Mn5Co6As in Immm by r2SCAN + SOC -> anisotropy constant K 0.0034 MJ/m³, E_MAE 0.0003 meV per magnetic atom
ML Bi2Se3 contacted by Cu3Au(111) by r2SCAN+rVV10 with HSE06 band edges (remark: this method failed a lab check: a barrier's change between two contacts, against spectra) -> electron barrier height -0.96 eV
FeF3 in P6/mmm by r2SCAN + SOC -> m_orb(Fe) for M ∥ [120] 0.012 μB, m_orb(Fe) for M ∥ a 0.011 μB
SrTiSiO5 in C2/c, electron carriers by HSE06 + SOC -> (S²σ/τ)_max at T = 300 K 26 ×10¹⁰ W/(m K² s), (S²σ/τ)_max at T = 600 K 48 ×10¹⁰ W/(m K² s), (S²σ/τ)_max at T = 900 K 60 ×10¹⁰ W/(m K² s)
ordered Hf0.25Zr0.75O2 in P1, Mn incorporated on the Hf sublattice (MnHf) by r2SCAN with HSE06 band edges -> charge-state transition level (0/-) referenced to the VBM 2.34 eV, charge-state transition level (0/-) under the CBM 3.20 eV, charge-state transition level (-/2-) referenced to the VBM 3.08 eV, charge-state transition level (-/2-) under the CBM 2.46 eV
YZr2Pb in Cmcm by r2SCAN meta-GGA -> number of electrons per f.u. not assigned to any atom 0.06
BaCu2O2 in I41/amd, Mg incorporated on the Cu sublattice (MgCu), in the growth that favours it most by r2SCAN with HSE06 band edges (remark: further charges may be stable) -> ΔEf(q = +1) with the Fermi energy at the VBM 0.92 eV
TaMnPt2 in P4/mmm by r2SCAN meta-GGA -> Pt-site Vzz 2.45 ×10²¹ V/m², Pt quadrupolar asymmetry parameter ηQ 0.27
Bi2Se2S in R-3m, electrons by HSE06 + SOC -> Seebeck coefficient S at T = 900 K and doping concentration 1e+18 cm⁻³ -68 μV K⁻¹
Ca5Al2N4 in Cmce by r2SCAN meta-GGA -> closest Al–N contact distance 1.86 angstrom, closest Ca–N contact distance 2.43 angstrom
ordered CdSe0.2S0.8 in R3m, valence-band holes by HSE06 + SOC -> peak relaxation-time-normalized power factor at 900 K with S at least 100 μV K⁻¹ in absolute value 14 ×10¹⁰ W/(m K² s)
HfNbMn in Imma by r2SCAN meta-GGA (remark: With all its spins parallel, the crystal lies 39 meV per spin above this order in r2SCAN, which is far less than in the model. So its spins don't follow the model, and none of these values can be relied on) -> AFM ordering temperature (TN) 361 K, mean-field ordering temperature 507 K, θCW -333 K, magnon bandwidth 117 meV, speed of the fastest magnons 49 km s⁻¹, slowest magnon speed 38 km s⁻¹
Ca4Nb2O9 in P21/c, valence-band holes by HSE06 + SOC (remark: The holes are so heavy that they may hop rather than move in bands, which the calculation assumes) -> (S²σ/τ)_max at T = 300 K 6.6 ×10¹⁰ W/(m K² s), (S²σ/τ)_max at T = 600 K 7.0 ×10¹⁰ W/(m K² s), (S²σ/τ)_max at T = 900 K 6.9 ×10¹⁰ W/(m K² s)
Ca2CrTaO6 in I4/m by r2SCAN + SOC -> anisotropy constant K -0.050 MJ/m³, E_MAE -0.036 meV per magnetic atom
Sr11Au4In9 in Cmmm, 197Au nuclear gamma resonance (NGR) spectrum by r2SCAN meta-GGA -> Mössbauer quadrupole splitting of gold 4.28 mm/s, Au-site Vzz 38.4 ×10²¹ V/m², Au quadrupolar asymmetry parameter ηQ 0.56
Co5Si in Cmmm by r2SCAN + SOC -> anisotropy constant K 0.070 MJ/m³, E_MAE 0.0057 meV per magnetic atom, μ₀H_K 0.12 T, hardness parameter κ 0.20, upper limit of the energy product 130 kJ/m³